With HISS, we obtain for the F-decorated V_N near the interface between HfO₂ and GaN(0001) (1.5 Å inside GaN from interface 1, HfO₂/GaN on the (0001) Ga face) (remark: one site in one model; the defect moves or rebonds away from this site; includes a wider rearrangement of the stack; not checked against measurements) a passivation reaction energy (negative if exothermic) exchanging atoms with F2 molecules (Fermi level at mid-gap of GaN) of -3.54 eV and a passivation reaction energy (negative if exothermic) from HF, releasing 1/2 H2 (Fermi level at mid-gap of GaN) of -0.50 eV.
Calculations on complex of one oxygen vacancy and 2 fluorine atoms near the m-HfO₂(001)/a-SiO₂ interface (0.7 Å from interface 1 in m-HfO₂) with HSE (remark: one site in one model; not checked against measurements) yield a passivation reaction energy (negative if exothermic) exchanging atoms with F2 molecules (Fermi level at mid-gap of monoclinic HfO2) of -7.70 eV and a passivation reaction energy (negative if exothermic) from 2 HF, releasing H2 (Fermi level at mid-gap of monoclinic HfO2) of -1.89 eV.
With HISS, we obtain for an O vacancy with added 2 F near the interface of SiO2 on the polar faces of 4H-SiC (depth 3.1 Å from interface 1 into amorphous SiO₂, 4H-SiC Si face (0001)) (remark: one site in one model; its depth differs with its charge; not checked against measurements) a passivation reaction energy (negative if exothermic) exchanging atoms with F2 molecules (Fermi level at mid-gap of 4H-SiC) of -10.30 eV and a passivation reaction energy (negative if exothermic) from 2 HF, releasing H2 (Fermi level at mid-gap of 4H-SiC) of -4.22 eV.
Calculations on a Si dangling bond (backed by two Si and one Ge) with added F near the interface of nitrided SiO2 on Si0.75Ge0.25(110) strained to Si (0.7 Å deep in Si₀.₇₅Ge₀.₂₅, measured from interface 1) with r²SCAN (remark: one site in one model; the site was built around H, so may be tight; a lower structure may be missing; not checked against measurements) yield a passivation reaction energy (negative if exothermic) exchanging atoms with F2 molecules (Fermi level at mid-gap of Si0.75Ge0.25) of -4.88 eV and a passivation reaction energy (negative if exothermic) from HF, releasing 1/2 H2 (Fermi level at mid-gap of Si0.75Ge0.25) of -2.06 eV.
With HISS, we obtain for a Si dangling bond (backed by three Si) with added F near the interface of HfO2/SiO2 on Si(001) (in the silicon, 0.6 Å away from interface 1 with SiO₂, top (001) face) (remark: one site in one model; the site was built around H, so may be tight; a lower structure may be missing; not checked against measurements) a passivation reaction energy (negative if exothermic) exchanging atoms with F2 molecules (Fermi level at mid-gap of Si) of -5.11 eV and a passivation reaction energy (negative if exothermic) from HF, releasing 1/2 H2 (Fermi level at mid-gap of Si) of -2.07 eV.
Calculations on an N vacancy decorated with 2 F atoms in the interfacial region of SiO₂ on the polar faces of GaN (1.3 Å inside GaN from interface 1, SiO₂/GaN on the (0001) Ga face) with HISS (remark: one site in one model; the defect moves or rebonds away from this site; includes a wider rearrangement of the stack; a lower state of another sort isn't counted; its rebonding leaves an atom further out short of a bond; not checked against measurements) yield a passivation reaction energy (negative if exothermic) exchanging atoms with F2 molecules (Fermi level at mid-gap of GaN) of -7.45 eV and a passivation reaction energy (negative if exothermic) from 2 HF, releasing H2 (Fermi level at mid-gap of GaN) of -1.37 eV.
Calculations on an N dangling bond (backed by two Si) with added F near the interface of Si3N4 on the polar faces of GaN (2.7 Å into the amorphous Si3N4 from interface 1, the Ga face, (0001), of GaN against Si3N4) with HISS (remark: one site in one model; the site was built around H, so may be tight; a lower structure may be missing; the passivant doesn't stay bonded at the defect; the defect moves or rebonds away from this site; not checked against measurements) yield a passivation reaction energy (negative if exothermic) exchanging atoms with F2 molecules (Fermi level at mid-gap of GaN) of -1.56 eV and a passivation reaction energy (negative if exothermic) from HF, releasing 1/2 H2 (Fermi level at mid-gap of GaN) of 1.48 eV.
With HSE, we obtain for a Si dangling bond (backed by three Si, a centre of the Pb family) with added F near the interface of model 2 of the SiO₂/Si(001) interface (d_int = 1.3 Å (in Si, from interface #2)) (remark: one site in one model; the site was built around H, so may be tight; a lower structure may be missing; not checked against measurements) a passivation reaction energy (negative if exothermic) exchanging atoms with F2 molecules (Fermi level at mid-gap of Si) of -4.61 eV and a passivation reaction energy (negative if exothermic) from HF, releasing 1/2 H2 (Fermi level at mid-gap of Si) of -1.70 eV.